Computed values

According to LDA (VWN), B2 MnPd (+2% [001] uniaxial strain) has a total magnetic moment per atom of 0.00 μB per atom.